Compound; Case; Theory; Remark; Nuclear quadrupole interaction constant C_Q(¹¹⁵In) [MHz]; Quadrupolar asymmetry parameter ηQ
reduced-density amorphous InGaZnO4 (ρ = 5.53 g cm⁻³); "In atom (with a share of the trapped electrons; neighbours O at 2.22, 2.31, 2.36 and 2.43 Å; nearest metal Zn at 2.96 Å; 2.47 Å from the defect) at interstitial H (charge -1; as a hydroxyl; nearest metals Zn at 2.4 Å, In at 2.5 Å, In at 2.5 Å, In at 2.6 Å and Ga at 2.9 Å)"; LAK on r²SCAN geometries; "such values missed their lab check, which had only other elements; a learned potential made the glass; it may ionize in a larger cell; metals trap two of the electrons, and in HSE06 such forms are almost never as stable as charge +1"; 173; 0.69